Computed values

We ran r2SCAN with a full core hole on an O atom (neighbours Ga at 1.90 Å (which has 4 O), Ga at 1.91 Å (4 O), Zn at 2.11 Å (5 O), In at 2.27 Å (5 O)) in a-InGaZnO$_{4}$ (cooling rate 270 K/ps) (no defects, quench #7, broadening = 1 eV, energy calibrated to expt. ZnO peak) (remark: such values missed their lab check; a learned potential made the glass) and found that its O K-edge absorption onset at a cross section of 0.25 Mb is 532.55 eV, its centroid energy of the O K-edge absorption spectrum between 528 and 548 eV is 538.60 eV, its O K-edge XANES peak energy (peak 1 of 3) is 535.1 eV, its hν at the 2nd of 3 O K-edge absorption maxima is 536.9 eV and its position of the 3rd of 3 oxygen K-edge X-ray absorption peaks is 538.7 eV.
When a random O atom in amorphous Ga-Zn-O with Ga:Zn = 5:1 (no defects introduced) is calculated with r2SCAN with half a core hole (remark: such values missed their lab check; a learned potential made the glass), the ⟨E$_{onset}$⟩ of O K-edge XAS over the 6 sites bound to 3 Ga and 1 Zn (σ = 0.25 Mb, 1 eV smearing, energy scale set by the measured ZnO peak) is 533.08 eV, the centre of gravity of the oxygen K-edge absorption spectrum over 528–548 eV, with 1 eV broadening and calibration to the measured peak of ZnO, averaged across 64 sites is 539.31 eV, the O K-edge absorption centroid (528–548 eV, 1 eV broadening, calibrated to the measured ZnO peak, minimum over 64 sites) is 538.47 eV, the O K-edge absorption centroid (528–548 eV, 1 eV broadening, calibrated to the measured ZnO peak, maximum over 64 sites) is 540.17 eV, the dispersion (1 s.d.) of oxygen K-edge X-ray absorption centroids across 64 sites is 0.27 eV and the mean O K-edge absorption centroid energy of the 27 O atoms bonded to 2 Ga and 1 Zn (window 528–548 eV, broadening 1 eV, energy scale calibrated to the measured peak of ZnO) is 539.23 eV.
When an O atom (neighbours Ga at 1.87 Å (which has 4 O), Zn at 2.13 Å (5 O), Ga at 2.19 Å (5 O), In at 2.26 Å (6 O); 2.6 Å from the defect) at an O vacancy (charge +2; the missing O was bonded to 1 In and 2 Ga; nearest metals In at 2.2 Å, Ga at 2.4 Å, Ga at 2.8 Å, Ga at 2.9 Å and Zn at 3.0 Å) in amorphous In-Ga-Zn oxide (In:Ga:Zn = 1:3:2) (1 eV broadening, energy scale calibrated to ZnO's measured peak) is calculated with r2SCAN with a full core hole (remark: such values missed their lab check; a learned potential made the glass), the O K-edge absorption onset at a cross section of 0.25 Mb is 531.89 eV, the centroid energy of the O K-edge absorption spectrum between 528 and 548 eV is 538.75 eV, the O K-edge XANES peak energy (peak 1 of 5) is 533.3 eV, the hν at the 2nd of 5 O K-edge absorption maxima is 537.3 eV, the position of the 3rd of 5 oxygen K-edge X-ray absorption peaks is 540.7 eV and the position of the 4th of 5 absorption peaks at the O K edge is 543.0 eV.
When an O atom (neighbours In at 2.08 Å (which has 6 O), In at 2.11 Å (6 O), In at 2.26 Å (7 O)) in amorphous In-Ga oxide (In:Ga = 2:1) (defect-free, quenched sample 2, 1 eV broadening, energy scale calibrated to ZnO's measured peak) is calculated with r2SCAN with a full core hole (remark: such values missed their lab check; a learned potential made the glass), the O K-edge absorption onset at a cross section of 0.25 Mb is 531.23 eV, the centroid energy of the O K-edge absorption spectrum between 528 and 548 eV is 538.24 eV, the O K-edge XANES peak energy (peak 1 of 4) is 532.9 eV, the hν at the 2nd of 4 O K-edge absorption maxima is 536.0 eV, the position of the 3rd of 4 oxygen K-edge X-ray absorption peaks is 539.2 eV and the position of the 4th of 4 absorption peaks at the O K edge is 546.3 eV.
When an O atom (neighbours Zn at 1.92 Å (which has 3 O), Zn at 1.98 Å (4 O), Zn at 1.99 Å (4 O), Zn at 2.04 Å (4 O)) in amorphous Ga-Zn-O with Ga:Zn = 1:2 (no defects, quench #7, broadening = 1 eV, energy calibrated to expt. ZnO peak) is calculated with r2SCAN with a full core hole (remark: such values missed their lab check; a learned potential made the glass), the O K-edge absorption onset at a cross section of 0.25 Mb is 532.33 eV, the centroid energy of the O K-edge absorption spectrum between 528 and 548 eV is 538.87 eV, the O K-edge XANES peak energy (peak 1 of 3) is 534.5 eV, the hν at the 2nd of 3 O K-edge absorption maxima is 538.5 eV and the position of the 3rd of 3 oxygen K-edge X-ray absorption peaks is 542.2 eV.
We ran LAK with a full core hole on r2SCAN geometries on an O atom (neighbours Ga at 1.91 Å (which has 5 O), Zn at 2.08 Å (4 O), In at 2.16 Å (6 O), In at 2.17 Å (6 O)) in amorphous In-Ga-Zn oxide (In:Ga:Zn = 2:2:1) (defect-free, quenched sample 7, 1 eV broadening, energy scale calibrated to ZnO's measured peak) (remark: such values missed their lab check; a learned potential made the glass) and found that its O K-edge absorption onset at a cross section of 0.25 Mb is 532.43 eV, its centroid energy of the O K-edge absorption spectrum between 528 and 548 eV is 538.46 eV, its O K-edge XANES peak energy (peak 1 of 3) is 534.8 eV, its hν at the 2nd of 3 O K-edge absorption maxima is 537.7 eV and its position of the 3rd of 3 oxygen K-edge X-ray absorption peaks is 539.4 eV.
When a hydroxyl's O at interstitial H (charge +1) in amorphous In-Ga-Zn oxide (In:Ga:Zn = 5:1:6) is calculated with LAK with a full core hole on r2SCAN geometries (remark: such values missed their lab check; a learned potential made the glass; some sites aren't minima in HSE06; some sites include a lasting rearrangement of the glass), the arithmetic mean of the oxygen K-edge onsets of 30 sites (defined at 0.25 Mb, 1 eV spectral broadening, energy axis calibrated with the measured ZnO peak) is 533.28 eV, the O K-edge XANES onset energy (minimum across 30 sites, 0.25 Mb cross-section criterion, 1 eV broadening, energy scale aligned with the measured ZnO peak) is 532.49 eV, the max E$_{onset}$ of the O K edge (30 sites, σ$_{abs}$ = 0.25 Mb, broadening 1 eV, aligned to exp. ZnO peak) is 533.98 eV, the spread (1 s.d.) of the X-ray absorption onset at the oxygen K edge among 30 sites is 0.42 eV, the ⟨E$_{onset}$⟩ of O K-edge XAS over the 11 sites bound to 2 In and 1 Zn (σ = 0.25 Mb, 1 eV smearing, energy scale set by the measured ZnO peak) is 533.17 eV and the O K-edge onset for O bonded to 3 In (σ = 0.25 Mb, 1 eV broadening, calibrated to expt. ZnO peak, avg. of 7 sites) is 533.30 eV.
When an O atom (neighbours Zn at 1.89 Å (which has 4 O), In at 2.07 Å (5 O), In at 2.14 Å (5 O), In at 2.34 Å (4 O); 2.79 Å from the defect) at an O vacancy (charge 0; the missing O was bonded to 3 In; nearest metals In at 1.5 Å, In at 1.9 Å, In at 2.7 Å, In at 2.8 Å and Zn at 2.9 Å) in amorphous In-Zn-O with In:Zn = 5:1 (broadening of 1 eV, energy axis shifted so the ZnO peak matches experiment) is calculated with r2SCAN with a full core hole (remark: such values missed their lab check; a learned potential made the glass), the O K-edge absorption onset at a cross section of 0.25 Mb is 531.43 eV, the centroid energy of the O K-edge absorption spectrum between 528 and 548 eV is 538.60 eV, the O K-edge XANES peak energy (peak 1 of 2) is 535.0 eV and the hν at the 2nd of 2 O K-edge absorption maxima is 538.2 eV.
When an O atom (neighbours Ga at 1.91 Å (which has 4 O), Ga at 1.93 Å (5 O), Ga at 2.24 Å (5 O), Ga at 2.27 Å (5 O); 1.55 Å from the defect) at an O vacancy (charge +2; the missing O was bonded to 3 Ga; nearest metals Ga at 1.7 Å, Ga at 2.0 Å, Ga at 2.8 Å, Ga at 3.3 Å and Ga at 3.3 Å) in Ga$_{2}$O$_{3}$ in the amorphous state (broadening of 1 eV, energy axis shifted so the ZnO peak matches experiment) is calculated with r2SCAN with a full core hole (remark: such values missed their lab check; a learned potential made the glass; includes a lasting rearrangement of the glass), the O K-edge absorption onset at a cross section of 0.25 Mb is 532.33 eV, the centroid energy of the O K-edge absorption spectrum between 528 and 548 eV is 538.49 eV, the O K-edge XANES peak energy (peak 1 of 3) is 533.5 eV, the hν at the 2nd of 3 O K-edge absorption maxima is 538.6 eV and the position of the 3rd of 3 oxygen K-edge X-ray absorption peaks is 540.3 eV.
When an O atom (neighbours Zn at 1.90 Å (which has 3 O), Zn at 1.98 Å (4 O), Zn at 2.02 Å (4 O), In at 2.44 Å (6 O); 2.45 Å from the defect) at an O vacancy (charge +2; the missing O was bonded to 4 Zn; nearest metals Zn at 2.0 Å, Zn at 2.1 Å, Zn at 2.3 Å, Zn at 2.5 Å and Zn at 3.3 Å) in amorphous In-Zn-O with In:Zn = 1:5 (broadening of 1 eV, energy axis shifted so the ZnO peak matches experiment) is calculated with r2SCAN with half a core hole (remark: such values missed their lab check; a learned potential made the glass; includes a lasting rearrangement of the glass), the O K-edge absorption onset at a cross section of 0.25 Mb is 531.06 eV, the centroid energy of the O K-edge absorption spectrum between 528 and 548 eV is 538.40 eV, the O K-edge XANES peak energy (peak 1 of 2) is 534.8 eV and the hν at the 2nd of 2 O K-edge absorption maxima is 537.7 eV.
When an O atom (of a hydroxyl; neighbours Zn at 1.95 Å (which has 4 O), Zn at 1.95 Å (4 O), Zn at 2.35 Å (4 O); H at 0.970 Å; 0.97 Å from the defect) at interstitial H (charge +1; as a hydroxyl; nearest metals Zn at 2.3 Å, Zn at 2.4 Å, Zn at 2.5 Å, Zn at 2.8 Å and Zn at 3.2 Å) in amorphous Ga-Zn-O with Ga:Zn = 1:1 (broadening of 1 eV, energy axis shifted so the ZnO peak matches experiment) is calculated with r2SCAN with a full core hole (remark: such values missed their lab check; a learned potential made the glass), the O K-edge absorption onset at a cross section of 0.25 Mb is 533.82 eV, the centroid energy of the O K-edge absorption spectrum between 528 and 548 eV is 539.29 eV, the O K-edge XANES peak energy (peak 1 of 2) is 536.8 eV and the hν at the 2nd of 2 O K-edge absorption maxima is 547.2 eV.
We ran r2SCAN with a full core hole on an O atom (neighbours Ga at 1.85 Å (which has 4 O), Ga at 1.85 Å (4 O), Ga at 1.97 Å (5 O); 2.5 Å from the defect) at an O vacancy (charge 0; the missing O was bonded to 3 Ga; nearest metals Ga at 1.5 Å, Ga at 2.0 Å, Ga at 2.1 Å, In at 3.5 Å and Ga at 3.7 Å) in amorphous In-Ga-O with In:Ga = 1:5 (broadening of 1 eV, energy axis shifted so the ZnO peak matches experiment) (remark: such values missed their lab check; a learned potential made the glass) and found that its O K-edge absorption onset at a cross section of 0.25 Mb is 532.44 eV, its centroid energy of the O K-edge absorption spectrum between 528 and 548 eV is 539.03 eV, its O K-edge XANES peak energy (peak 1 of 4) is 533.7 eV, its hν at the 2nd of 4 O K-edge absorption maxima is 536.7 eV, its position of the 3rd of 4 oxygen K-edge X-ray absorption peaks is 539.5 eV and its position of the 4th of 4 absorption peaks at the O K edge is 541.2 eV.
We ran LAK with a full core hole on r2SCAN geometries on an O atom (neighbours Ga at 1.82 Å (which has 4 O), Ga at 1.84 Å (4 O); 3.78 Å from the defect) at an O vacancy (charge 0; the missing O was bonded to 2 In and 1 Ga; nearest metals In at 1.6 Å, Ga at 1.8 Å, In at 2.7 Å, Ga at 3.0 Å and Ga at 3.3 Å) in amorphous In-Ga-O with In:Ga = 1:2 (broadening of 1 eV, energy axis shifted so the ZnO peak matches experiment) (remark: such values missed their lab check; a learned potential made the glass) and found that its O K-edge absorption onset at a cross section of 0.25 Mb is 531.85 eV, its centroid energy of the O K-edge absorption spectrum between 528 and 548 eV is 538.19 eV, its O K-edge XANES peak energy (peak 1 of 2) is 533.5 eV and its hν at the 2nd of 2 O K-edge absorption maxima is 535.6 eV.
When an O atom (neighbours Zn at 2.06 Å (which has 4 O), In at 2.17 Å (5 O), In at 2.18 Å (6 O), In at 2.18 Å (5 O); 3.25 Å from the defect) at an O vacancy (charge 0; the missing O was bonded to 3 In and 1 Zn; nearest metals In at 1.6 Å, Zn at 1.8 Å, In at 2.0 Å, In at 2.9 Å and In at 3.7 Å) in amorphous In-Zn oxide (In:Zn = 2:1) (1 eV broadening, energy scale calibrated to ZnO's measured peak) is calculated with r2SCAN with half a core hole (remark: such values missed their lab check; a learned potential made the glass; includes a lasting rearrangement of the glass), the O K-edge absorption onset at a cross section of 0.25 Mb is 531.10 eV, the centroid energy of the O K-edge absorption spectrum between 528 and 548 eV is 538.30 eV, the O K-edge XANES peak energy (peak 1 of 2) is 534.2 eV and the hν at the 2nd of 2 O K-edge absorption maxima is 538.4 eV.
When the O atom (of those within 4 Å) whose 1s level changes most at an O vacancy (charge +2) in amorphous oxide with a metal composition of In:Ga:Zn = 1:4:1 is calculated with LAK with a full core hole on r2SCAN geometries (remark: such values missed their lab check; a learned potential made the glass; most sites include a lasting rearrangement of the glass), the ⟨E$_{onset}$⟩ of O K-edge XAS over the 3 sites bound to 1 Ga and 2 Zn (σ = 0.25 Mb, 1 eV smearing, energy scale set by the measured ZnO peak) is 531.83 eV, the ⟨E$_{onset}$⟩ of O K-edge XAS over the 3 sites bound to 2 In and 2 Ga (σ = 0.25 Mb, 1 eV smearing, energy scale set by the measured ZnO peak) is 531.88 eV, the ⟨E$_{onset}$⟩ of O K-edge XAS over the 5 sites bound to 1 In and 2 Ga (σ = 0.25 Mb, 1 eV smearing, energy scale set by the measured ZnO peak) is 531.82 eV, the 3-site average of the K-shell photoabsorption threshold E$_{th}$ of O in a coordination environment of 1 In, 1 Ga and 1 Zn (0.25 Mb crossing, 1 eV smearing, calibrated to the experimental ZnO peak position) is 531.61 eV, the centre of gravity of the oxygen K-edge absorption spectrum over 528–548 eV, with 1 eV broadening and calibration to the measured peak of ZnO, averaged across 34 sites is 538.61 eV and the O K-edge absorption centroid (528–548 eV, 1 eV broadening, calibrated to the measured ZnO peak, minimum over 34 sites) is 537.96 eV.
When an O atom (of a hydroxyl; neighbours In at 2.17 Å (which has 5 O), In at 2.33 Å (6 O), In at 2.34 Å (5 O); H at 0.970 Å; 0.97 Å from the defect) at interstitial H (charge +1; as a hydroxyl; nearest metals In at 2.5 Å, In at 2.5 Å, In at 2.6 Å, In at 2.7 Å and In at 3.5 Å) in amorphous In-Zn-O with In:Zn = 1:2 (broadening of 1 eV, energy axis shifted so the ZnO peak matches experiment) is calculated with r2SCAN with a full core hole (remark: such values missed their lab check; a learned potential made the glass; includes a lasting rearrangement of the glass), the O K-edge absorption onset at a cross section of 0.25 Mb is 533.19 eV, the centroid energy of the O K-edge absorption spectrum between 528 and 548 eV is 539.11 eV, the O K-edge XANES peak energy (peak 1 of 2) is 535.6 eV and the hν at the 2nd of 2 O K-edge absorption maxima is 540.4 eV.
We ran r2SCAN with a full core hole on the O atom (of those within 4 Å) whose 1s level changes most at an O vacancy (charge 0) in amorphous In-Zn-O with In:Zn = 1:1 (remark: such values missed their lab check; a learned potential made the glass; some sites may ionize in a larger cell; some sites aren't minima in HSE06; some sites include a lasting rearrangement of the glass) and found that its arithmetic mean of the oxygen K-edge onsets of 25 sites (defined at 0.25 Mb, 1 eV spectral broadening, energy axis calibrated with the measured ZnO peak) is 531.47 eV, its O K-edge XANES onset energy (minimum across 25 sites, 0.25 Mb cross-section criterion, 1 eV broadening, energy scale aligned with the measured ZnO peak) is 530.77 eV, its max E$_{onset}$ of the O K edge (25 sites, σ$_{abs}$ = 0.25 Mb, broadening 1 eV, aligned to exp. ZnO peak) is 532.33 eV, its spread (1 s.d.) of the X-ray absorption onset at the oxygen K edge among 25 sites is 0.38 eV, its ⟨E$_{onset}$⟩ of O K-edge XAS over the 10 sites bound to 2 In and 2 Zn (σ = 0.25 Mb, 1 eV smearing, energy scale set by the measured ZnO peak) is 531.38 eV and its ⟨E$_{onset}$⟩ of O K-edge XAS over the 3 sites bound to 3 In and 1 Zn (σ = 0.25 Mb, 1 eV smearing, energy scale set by the measured ZnO peak) is 531.67 eV.
When an O atom (neighbours Ga at 1.84 Å (which has 4 O), Ga at 2.08 Å (6 O), In at 2.13 Å (4 O), In at 2.39 Å (6 O)) in amorphous oxide with a metal composition of In:Ga:Zn = 3:2:1 (no defects, quench #5, broadening = 1 eV, energy calibrated to expt. ZnO peak) is calculated with r2SCAN with half a core hole (remark: such values missed their lab check; a learned potential made the glass), the O K-edge absorption onset at a cross section of 0.25 Mb is 532.12 eV, the centroid energy of the O K-edge absorption spectrum between 528 and 548 eV is 538.71 eV, the O K-edge XANES peak energy (peak 1 of 3) is 534.1 eV, the hν at the 2nd of 3 O K-edge absorption maxima is 536.2 eV and the position of the 3rd of 3 oxygen K-edge X-ray absorption peaks is 538.4 eV.
We ran r2SCAN with a full core hole on an O atom (neighbours In at 2.15 Å (which has 5 O), In at 2.23 Å (5 O), In at 2.27 Å (6 O), In at 2.27 Å (6 O)) in amorphous oxide with a metal composition of In:Ga:Zn = 2:1:1 (no defects, quench #7, broadening = 1 eV, energy calibrated to expt. ZnO peak) (remark: such values missed their lab check; a learned potential made the glass) and found that its O K-edge absorption onset at a cross section of 0.25 Mb is 531.28 eV, its centroid energy of the O K-edge absorption spectrum between 528 and 548 eV is 538.19 eV, its O K-edge XANES peak energy (peak 1 of 3) is 532.8 eV, its hν at the 2nd of 3 O K-edge absorption maxima is 536.3 eV and its position of the 3rd of 3 oxygen K-edge X-ray absorption peaks is 538.7 eV.
We ran r2SCAN with half a core hole on an O atom (neighbours Ga at 1.89 Å (which has 4 O), Zn at 1.97 Å (4 O), In at 2.13 Å (5 O), In at 2.21 Å (5 O); 2.91 Å from the defect) at an O vacancy (charge +2; the missing O was bonded to 1 In, 1 Ga and 2 Zn; nearest metals Zn at 2.1 Å, In at 2.5 Å, Ga at 2.6 Å, Zn at 2.7 Å and Zn at 3.5 Å) in amorphous oxide with a metal composition of In:Ga:Zn = 4:2:3 (broadening of 1 eV, energy axis shifted so the ZnO peak matches experiment) (remark: such values missed their lab check; a learned potential made the glass; includes a lasting rearrangement of the glass) and found that its O K-edge absorption onset at a cross section of 0.25 Mb is 532.60 eV, its centroid energy of the O K-edge absorption spectrum between 528 and 548 eV is 538.77 eV, its O K-edge XANES peak energy (peak 1 of 2) is 536.9 eV and its hν at the 2nd of 2 O K-edge absorption maxima is 539.2 eV.
We ran r2SCAN with half a core hole on an O atom (of a hydroxyl; neighbours Ga at 1.93 Å (which has 5 O), Ga at 2.11 Å (6 O), In at 2.62 Å (6 O); H at 0.982 Å; 0.98 Å from the defect) at interstitial H (charge +1; as a hydroxyl; nearest metals Ga at 2.4 Å, In at 2.6 Å, Ga at 2.6 Å, In at 2.9 Å and In at 2.9 Å) in amorphous oxide with a metal composition of In:Ga:Zn = 3:1:1 (broadening of 1 eV, energy axis shifted so the ZnO peak matches experiment) (remark: such values missed their lab check; a learned potential made the glass) and found that its O K-edge absorption onset at a cross section of 0.25 Mb is 533.89 eV, its centroid energy of the O K-edge absorption spectrum between 528 and 548 eV is 540.07 eV, its O K-edge XANES peak energy (peak 1 of 3) is 535.9 eV, its hν at the 2nd of 3 O K-edge absorption maxima is 539.1 eV and its position of the 3rd of 3 oxygen K-edge X-ray absorption peaks is 540.8 eV.
When an O atom (neighbours Ga at 1.85 Å (which has 4 O), Zn at 1.94 Å (4 O), Zn at 2.09 Å (4 O), Zn at 2.14 Å (2 O); 2.93 Å from the defect) at an O vacancy (charge 0; the missing O was bonded to 1 Ga and 2 Zn; nearest metals Zn at 1.3 Å, Ga at 1.8 Å, Zn at 2.8 Å, Ga at 3.0 Å and Zn at 3.1 Å) in amorphous Ga-Zn-O with Ga:Zn = 2:1 (broadening of 1 eV, energy axis shifted so the ZnO peak matches experiment) is calculated with r2SCAN with a full core hole (remark: such values missed their lab check; a learned potential made the glass; includes a lasting rearrangement of the glass), the O K-edge absorption onset at a cross section of 0.25 Mb is 531.93 eV, the centroid energy of the O K-edge absorption spectrum between 528 and 548 eV is 538.28 eV, the O K-edge XANES peak energy (peak 1 of 3) is 533.3 eV, the hν at the 2nd of 3 O K-edge absorption maxima is 536.3 eV and the position of the 3rd of 3 oxygen K-edge X-ray absorption peaks is 543.9 eV.
We ran r2SCAN with a full core hole on an O atom (neighbours Ga at 1.87 Å (which has 4 O), Zn at 2.03 Å (4 O), In at 2.06 Å (3 O), Zn at 2.17 Å (4 O); 3.27 Å from the defect) at an O vacancy (charge +2; the missing O was bonded to 2 In and 2 Zn; nearest metals In at 2.4 Å, In at 2.4 Å, Zn at 2.6 Å, Zn at 3.4 Å and Zn at 3.5 Å) in amorphous oxide with a metal composition of In:Ga:Zn = 2:1:3 (broadening of 1 eV, energy axis shifted so the ZnO peak matches experiment) (remark: such values missed their lab check; a learned potential made the glass) and found that its O K-edge absorption onset at a cross section of 0.25 Mb is 530.97 eV, its centroid energy of the O K-edge absorption spectrum between 528 and 548 eV is 538.60 eV, its O K-edge XANES peak energy (peak 1 of 4) is 531.4 eV, its hν at the 2nd of 4 O K-edge absorption maxima is 534.3 eV, its position of the 3rd of 4 oxygen K-edge X-ray absorption peaks is 537.8 eV and its position of the 4th of 4 absorption peaks at the O K edge is 541.1 eV.
When an O atom (neighbours In at 2.06 Å (which has 4 O), In at 2.10 Å (5 O), In at 2.21 Å (6 O); 2.65 Å from the defect) at an O vacancy (charge +2; the missing O was bonded to 3 In; nearest metals In at 2.1 Å, In at 2.2 Å, In at 2.5 Å, In at 3.4 Å and In at 3.8 Å) in In$_{2}$O$_{3}$ in the amorphous state (broadening of 1 eV, energy axis shifted so the ZnO peak matches experiment) is calculated with LAK with a full core hole on r2SCAN geometries (remark: such values missed their lab check; a learned potential made the glass), the O K-edge absorption onset at a cross section of 0.25 Mb is 530.58 eV, the centroid energy of the O K-edge absorption spectrum between 528 and 548 eV is 537.87 eV, the O K-edge XANES peak energy (peak 1 of 2) is 533.0 eV and the hν at the 2nd of 2 O K-edge absorption maxima is 539.3 eV.
We ran LAK with a full core hole on r2SCAN geometries on an O atom (neighbours Ga at 1.96 Å (which has 5 O), In at 2.11 Å (6 O), In at 2.19 Å (6 O), In at 2.27 Å (5 O); 2.09 Å from the defect) at an O vacancy (charge 0; the missing O was bonded to 2 In and 2 Ga; nearest metals Ga at 1.3 Å, In at 1.9 Å, In at 2.2 Å, Ga at 2.6 Å and Ga at 3.6 Å) in amorphous In-Ga-O with In:Ga = 1:1 (broadening of 1 eV, energy axis shifted so the ZnO peak matches experiment) (remark: such values missed their lab check; a learned potential made the glass) and found that its O K-edge absorption onset at a cross section of 0.25 Mb is 531.30 eV, its centroid energy of the O K-edge absorption spectrum between 528 and 548 eV is 538.60 eV, its O K-edge XANES peak energy (peak 1 of 3) is 532.9 eV, its hν at the 2nd of 3 O K-edge absorption maxima is 536.7 eV and its position of the 3rd of 3 oxygen K-edge X-ray absorption peaks is 542.0 eV.
We ran r2SCAN with a full core hole on the mean spectrum of 8 random O atoms in amorphous oxide with a metal composition of In:Ga:Zn = 2:1:2 (no defects, quench #5, broadening = 1 eV, energy calibrated to expt. ZnO peak) (remark: such values missed their lab check; a learned potential made the glass) and found that its O K-edge absorption onset at a cross section of 0.25 Mb is 531.84 eV, its centroid energy of the O K-edge absorption spectrum between 528 and 548 eV is 538.48 eV and its photon energy hν of the single maximum in the O K-edge photoabsorption cross-section is 534.0 eV.
We ran r2SCAN with half a core hole on an O atom (neighbours Ga at 1.85 Å (which has 5 O), Zn at 1.89 Å (4 O), Zn at 1.97 Å (4 O), Zn at 2.14 Å (4 O)) in amorphous Ga-Zn-O with Ga:Zn = 1:5 (no defects, quench #6, broadening = 1 eV, energy calibrated to expt. ZnO peak) (remark: such values missed their lab check; a learned potential made the glass) and found that its O K-edge absorption onset at a cross section of 0.25 Mb is 532.70 eV, its centroid energy of the O K-edge absorption spectrum between 528 and 548 eV is 539.23 eV, its O K-edge XANES peak energy (peak 1 of 2) is 536.7 eV and its hν at the 2nd of 2 O K-edge absorption maxima is 540.4 eV.